Calculated properties

trigonal Mo₇CrN₈ (P3m1); MACE-MPA-0 (machine-learned potential) (remark: doubtful); enthalpy of formation -0.39 eV/atom
cubic TiPbO₃, started as Pmmm; PBE (remark: doubtful: it includes the strain energy of another functional's geometry); total energy with respect to the P4mm structure 25.97 meV/atom
t-ZrO₂, +2% biaxial strain in the (110) plane; LDA; calculated electronic band gap 3.93 eV; vs observed: unstrained ZrO2 (tetragonal, P42/nmc): band gap = 5.8 eV
orthorhombic ordered Zn₀.₅Mg₀.₅BrI (Pmm2); LDA; volume per atom 31.8 A^3/atom